First-principles data

| Compound | Symmetry | Functional | Remark | Result |
|---|---|---|---|---|
| (010) Ni2PtB surface | Pnma | DFT (r2SCAN) | on (010), next to Ni | r2SCAN energy of H2O fragments coadsorbed on neighboring sites -1.21 eV |
| Ba3SrO4 | Pm-3m | r2SCAN for the defects, against the other code's G0W0 band edges | - | p-type Fermi-level pinning energy relative to the G₀W₀ valence band maximum 0.79 eV; n-type pinning energy below the G0W0 conduction band minimum 0.46 eV |
| AgCu2PS4 | Pmn21 | DFT (r2SCAN) | - | density 4.43 g/cm3; decomposition energy ΔEd (compound minus competing phases) -2 meV/atom; cohesive energy Ec 3.57 eV atom⁻¹ |
| PtTl | P6/mmm | r2SCAN+rVV10 | - | ΔHf -0.1 eV atom⁻¹ |